DFT results

NaGeP in P63mc, neutral P vacancy, 24-atom cell, from the pure elements / revTPSS (remark: doubtful: it includes the strain energy of another functional's geometry) / defect formation enthalpy ΔH_f: 1.77 eV
MgMo2Si2 in P4/mbm, (100) surface, 13.2 Å film / PET-OMAD-S (machine-learned potential) / surface formation energy: 2.48 J m-2
rhombohedral TaW2Mo2 in R-3m, rhombohedral, vanadium atom occupying a W lattice site, 1 out of 14 / DFT-PBEsol / density of states within about 0.4 eV of the Fermi energy: 0.467 states/eV per atom
monoclinic ordered YHf0.5Zr0.5N2 in P2/m, monoclinic, neutral Zr antisite on the Hf site (Zr_Hf), vs. pure elements, 32 atoms/cell / DFT-r2SCAN / defect formation enthalpy ΔH_f: -0.01 eV
hexagonal Ba4Ta2O9 in P63/m, hexagonal, Ir atom occupying a Ta lattice site (Ir_Ta), 1 out of 4 / DFT-r2SCAN / total spin moment m_s of the cell: 2 μ_B / max. atomic spin moment m_s: 1.143 μ_B
rhombohedral Sc2S3 in R-3c, rhombohedral / DFT-PBEsol / formation enthalpy: -1.95 eV atom⁻¹ [measured: Sc2S3 (Fddd): formation enthalpy -1171.5 kJ/mol (298 K)]
monoclinic Na2YScSe4 in P2/m, monoclinic, neutral vacancy on the Sc sublattice (V_Sc), 32-atom supercell / SCAN+rVV10 (remark: doubtful: the moment doesn't fit the electron count, so bands are partly filled on this k-mesh) / total spin moment m_s of the cell: 2.66 μ_B / max. atomic spin moment m_s: 0.267 μ_B
hexagonal Rb3OI in P63/mmc, hexagonal, Br atom occupying an I lattice site (Br_I), 1 out of 6 / DD-RSH-CAM / theoretical largest eigenvalue gap in the neighborhood of the Fermi level: 3.822 eV / theoretical ε(lowest unoccupied) − ε(highest occupied): 3.822 eV